We ran LAK on r2SCAN geometries on an In atom (bonded to 6 O at 2.11 to 2.44 Å) in amorphous In-Ga-Zn oxide (In:Ga:Zn = 3:2:1) (defect-free, quenched sample 5) (remark: such values missed their lab check, which had only other elements; a learned potential made the glass) and found that its quadrupole coupling C_Q of ¹¹⁵In is 217 MHz.

When an In atom (neighbours O at 2.14, 2.17, 2.25, 2.25 and 2.28 Å; H at 1.84 Å; nearest metal Ga at 3.02 Å; 1.84 Å from the defect) at an O vacancy holding two H (charge +2; as one H on metal and a hydroxyl; the missing O was bonded to 4 In; nearest metals In at 2.1 Å, In at 2.5 Å, In at 2.6 Å, In at 3.1 Å and In at 3.7 Å) in non-crystalline In–Ga–Zn oxide with [In]:[Ga]:[Zn] = 3:1:1 is calculated with HSE06 on r2SCAN geometries (remark: such values missed their lab check, which had only other elements; a learned potential made the glass), the quadrupole coupling C_Q of ¹¹⁵In is -199 MHz and the field-gradient asymmetry η is 0.37.

We ran LAK on r2SCAN geometries on an In atom (bonded to 6 O; 3.20 Å from the defect) at interstitial H (charge +1; as a hydroxyl; nearest metals In at 2.6 Å, In at 2.6 Å, In at 2.6 Å, In at 2.7 Å and In at 2.8 Å) in glassy In2O3 (remark: such values missed their lab check, which had only other elements; a learned potential made the glass) and found that its quadrupole coupling C_Q of ¹¹⁵In is 192 MHz.

We ran HSE06 on r2SCAN geometries on an In atom (bonded to 5 O; 3.56 Å from the defect) at an O vacancy holding one H (charge +1; as H on metal; the missing O was bonded to 3 In; nearest metals In at 1.9 Å, In at 2.0 Å, In at 2.1 Å, In at 3.6 Å and In at 3.7 Å) in amorphous In-Zn-O with In:Zn = 5:1 (remark: such values missed their lab check, which had only other elements; a learned potential made the glass) and found that its quadrupole coupling C_Q of ¹¹⁵In is -441 MHz.

We ran LAK on r2SCAN geometries on an In atom (bonded to 6 O at 2.09 to 2.39 Å) in amorphous In-Ga-O with In:Ga = 1:2 (quenched, defect-free, sample ID 4) (remark: such values missed their lab check, which had only other elements; a learned potential made the glass) and found that its quadrupole coupling C_Q of ¹¹⁵In is 222 MHz.

We ran r2SCAN on an In atom (with a share of the trapped electrons; neighbours O at 2.06, 2.14, 2.21 and 2.24 Å; nearest metal Zn at 2.73 Å; 5.04 Å from the defect) at interstitial H (charge -1; as a hydroxyl; nearest metals Zn at 2.3 Å, Zn at 2.4 Å, Zn at 2.7 Å, In at 2.7 Å and In at 3.0 Å) in amorphous In-Zn-O with In:Zn = 2:1 (remark: such values missed their lab check, which had only other elements; a learned potential made the glass; it may ionize in a larger cell; metals trap two of the electrons, and in HSE06 such forms are almost never as stable as charge +1) and found that its quadrupole coupling C_Q of ¹¹⁵In is 128 MHz and its field-gradient asymmetry η is 0.66.

When an In atom (bonded to 7 O; 3.93 Å from the defect) at an O vacancy holding one H (charge +1; as H on metal; the missing O was bonded to 3 In and 1 Zn; nearest metals In at 2.0 Å, Zn at 2.0 Å, In at 2.3 Å, In at 2.4 Å and Ga at 3.2 Å) in non-crystalline In–Ga–Zn oxide with [In]:[Ga]:[Zn] = 2:1:1 is calculated with HSE06 on r2SCAN geometries (remark: such values missed their lab check, which had only other elements; a learned potential made the glass), the quadrupole coupling C_Q of ¹¹⁵In is 251 MHz.

We ran LAK on r2SCAN geometries on an In atom (bonded to 6 O and 1 H; to 6 O without the defect; 2.07 Å from the defect) at an O vacancy holding two H (charge +2; as one H on metal and a hydroxyl; the missing O was bonded to 3 In and 1 Ga; nearest metals In at 2.1 Å, Ga at 2.2 Å, In at 2.2 Å, In at 2.5 Å and In at 3.4 Å) in amorphous In-Ga oxide (In:Ga = 3:1) (remark: such values missed their lab check, which had only other elements; a learned potential made the glass) and found that its quadrupole coupling C_Q of ¹¹⁵In is -60 MHz.

When an In atom (with a share of the trapped electrons; neighbours O at 2.12, 2.15, 2.21 and 2.33 Å; nearest metal Ga at 2.63 Å; 1.85 Å from the defect) at an O vacancy (charge 0; the missing O was bonded to 1 In and 2 Ga; nearest metals Ga at 1.4 Å, In at 1.9 Å, Ga at 2.2 Å, In at 3.6 Å and Ga at 3.7 Å) in amorphous In-Ga-O with In:Ga = 1:1 is calculated with r2SCAN (remark: such values missed their lab check, which had only other elements; a learned potential made the glass; the sign means little, as η is near 1), the quadrupole coupling C_Q of ¹¹⁵In is 299 MHz and the field-gradient asymmetry η is 0.97.

When an In atom (bonded to 6 O; 3.97 Å from the defect) at an O vacancy (charge +2; the missing O was bonded to 2 In and 2 Ga; nearest metals In at 2.1 Å, Ga at 2.2 Å, In at 2.2 Å, Ga at 2.5 Å and Ga at 3.7 Å) in amorphous In-Ga oxide (In:Ga = 2:1) is calculated with HSE06 on r2SCAN geometries (remark: such values missed their lab check, which had only other elements; a learned potential made the glass), the quadrupole coupling C_Q of ¹¹⁵In is -160 MHz.

We ran r2SCAN on an In atom (bonded to 6 O; 3.72 Å from the defect) at an O vacancy with one H 3.6 Å away (charge -1; as H on metal; the missing O was bonded to 2 In, 1 Ga and 1 Zn; the metals nearest to the vacant site are Zn at 1.8 Å, In at 1.8 Å, Zn at 2.5 Å, In at 2.7 Å and In at 3.5 Å) in non-crystalline In–Ga–Zn oxide with [In]:[Ga]:[Zn] = 4:1:1 (remark: such values missed their lab check, which had only other elements; a learned potential made the glass; it may ionize in a larger cell; metals trap two of the electrons, and in HSE06 such forms are almost never as stable as charge +1) and found that its quadrupole coupling C_Q of ¹¹⁵In is 159 MHz and its field-gradient asymmetry η is 0.77.

When an In atom (bonded to 5 O; to 6 O without the defect; 2.96 Å from the defect) at interstitial H (charge -1; as a hydroxyl; nearest metals In at 2.3 Å, Zn at 2.4 Å, In at 2.5 Å, In at 2.7 Å and In at 2.9 Å) in amorphous In-Ga-Zn oxide (In:Ga:Zn = 10:1:1) is calculated with LAK on r2SCAN geometries (remark: such values missed their lab check, which had only other elements; a learned potential made the glass; it may ionize in a larger cell; metals trap two of the electrons, and in HSE06 such forms are almost never as stable as charge +1; includes a lasting rearrangement of the glass), the quadrupole coupling C_Q of ¹¹⁵In is 125 MHz.

We ran LAK on r2SCAN geometries on an In atom (bonded to 7 O; to 6 O without the defect; 2.68 Å from the defect) at interstitial H (charge +1; as a hydroxyl; nearest metals Zn at 2.5 Å, In at 2.7 Å, Zn at 2.7 Å, In at 2.8 Å and Ga at 3.1 Å) in non-crystalline In–Ga–Zn oxide with [In]:[Ga]:[Zn] = 2:3:1 (remark: such values missed their lab check, which had only other elements; a learned potential made the glass; includes a lasting rearrangement of the glass) and found that its quadrupole coupling C_Q of ¹¹⁵In is 58 MHz.